hexagonal caesium cadmium bromide, In incorporated on the Cd sublattice (In_Cd), 1 in 6 by SevenNet-l3i5 (machine-learned potential) => ΔE_sub 0.08 eV
TiWC (P3m1), Hf incorporated on the Ti sublattice (Hf_Ti), 1 in 9 by PET-OMat-S (machine-learned potential) => ΔE_sub 0.32 eV